{"compound": "Ir(111), with a quarter layer of O in fcc hollows (2×2)", "system": "surface Ir atom (bonded to 9 Ir, and to Br of the adsorbate; 1.2 Å below the adsorbate-free surface's top heavy atom; one of 2 alike) beside reacted HBr (split into Br (on Ir) and H (on O)), coverage 0.98 per nm²", "method": "r²SCAN+rVV10", "remark": "other products may be lower", "shortest Ir-Ir bond distance [angstrom]": 2.68, "Ir-Ir bond length (max) [angstrom]": 2.80, "d(Ir–Br_ads) [angstrom]": 2.57}